## low-density a-InGaZnO4 (ρ = 5.24 g/cm³), O atom (bonded to 1 In, 1 Ga and 2 Zn; 3.17 Å from the defect) at an O vacancy holding one H (charge -1; as H on metal; the missing O was bonded to 2 In and 1 Zn; nearest metals In at 1.6 Å, In at 1.8 Å, Zn at 2.2 Å, Zn at 2.6 Å and In at 3.4 Å)
r²SCAN results
remark: such values missed their lab check; a learned potential made the glass; metals trap two of the electrons, and in HSE06 such forms are almost never as stable as charge +1
¹⁷O quadrupole coupling constant (C_Q): 3.12 MHz
quadrupolar asymmetry: 0.55

## a-InGaZnO (In:Ga:Zn = 2:1:1), O atom (bonded to 2 In, 1 Ga and 1 Zn at 1.91 to 2.19 Å), quenched, defect-free, sample ID 5
r²SCAN with semicore states results
remark: such values missed their lab check; a learned potential made the glass
¹⁷O quadrupole coupling constant (C_Q): 1.89 MHz